Computed values

PET-MAD-S 1.6 (machine-learned potential) run on AuGe2 (No. 225) finished: shear modulus (Hill average) = 15.63 GPa, Young's modulus (Hill average) = 44.50 GPa, elastic constant C11 = 129.5 GPa, elastic constant C12 = 81.83 GPa, elastic constant C44 = 11.71 GPa, Poisson's ratio (Hill average) = 0.424
PBE run on ZnCdBeS3 (No. 156) finished: formation energy = -0.73 eV/atom
PBE+D3 run on In3PAs2 (No. 156), 33% unlike-species pairs, P3m1 ordering finished: energy relative to the P63mc order = -0.070 meV/atom
SevenNet-l3i5 (machine-learned potential) run on Si7Ge (No. 215), fixed SnSi7 cell finished: shear modulus (Hill average) = 45.26 GPa, Young's modulus (Hill average) = 110.3 GPa, elastic constant C11 = 115.1 GPa, elastic constant C12 = 40.65 GPa, elastic constant C44 = 51.57 GPa
PBEsol run on MnGa2GeTe5 (No. 156) (remark: doubtful: it includes the strain energy of another functional's geometry) finished: formation energy = -0.14 eV/atom
PET-OMat-S (machine-learned potential) run on RhRu11 (No. 38) finished: shear modulus (Hill average) = 173.8 GPa, Young's modulus (Hill average) = 435.2 GPa, Poisson's ratio (Hill average) = 0.252, longitudinal speed of sound in a polycrystal = 6.557 km/s, transverse speed of sound in a polycrystal = 3.775 km/s, elastic Debye temperature = 520.5 K
HSE03 run on HfWO4 (No. 31) finished: computed band gap = 0.00 eV
PBE run on AlIn4P5 (No. 160), (0001)-plane biaxial strain: -2% finished: volume = 24.5 Å³/atom
HSE03 run on InScN2 (No. 166), -4.5% [0001] uniaxial strain, lateral dimensions fixed finished: computed band gap = 3.03 eV
PBE run on Au2K2I3Br3 (No. 42) finished: volume = 40.2 Å³/atom
MACE-MPA-0 (machine-learned potential) run on CrZrN2 (No. 123) (remark: without LO-TO splitting) finished: highest zone-center phonon = 485 cm-1
PBE run on Al2Ga2SiO8 (No. 12), (001)-plane biaxial strain: +1.6% finished: energy relative to the unstrained cell = 5.314 meV/atom, mean in-plane stress, positive in tension = 5.414 GPa
rVV10 run on Pb2SSe (P4/nmm), +0.75% shear strain between [100] and [001] finished: energy relative to the unstrained cell = 0.090 meV/atom, shear stress = 0.133 GPa
PET-OMAD-S (machine-learned potential) run on Pb3C2Ge (No. 36) finished: lowest optical phonon at the zone centre (negative if imaginary) = -26.36 cm⁻¹
PBEsol run on Cu2AuAg (Pmm2) finished: density = 12.48 g/cm³, mean distance to the nearest neighbour = 2.682 Å, lattice constant a = 2.776 Å, lattice constant b = 4.315 Å, lattice constant c = 4.797 Å, mean distance from the Cu site to its 12 nearest neighbours = 2.730 Å
r2SCAN run on potassium tetrafluorochlorate(III) (No. 140) finished: computed smallest direct gap = 4.047 eV